GAM predicts that a Pb-on-In substitution (Pb_In) in HInO2 (P213, cubic) (1 in 8) (remark: doubtful: the moment doesn't fit the electron count, so bands are partly filled on this k-mesh) has a net spin magnetisation per cell of 0.531 μ_B and a largest local spin magnetic moment μ_spin of 0.133 μ_B.